At the TASK level, oxygen vacancy with 2 incorporated hydrogen atoms near the interface of monoclinic HfO2(001) on amorphous SiO2 (1.5 Å from interface 1, on the monoclinic HfO2 side) (remark: one site in one model; a metastable level in HSE06; the passivant doesn't stay bonded at the defect; its depth differs with its charge; the same calculation in HSE06 missed its lab check) shows a trap level E_t(+3/+2) above E_V of monoclinic HfO2 of 0.71 eV.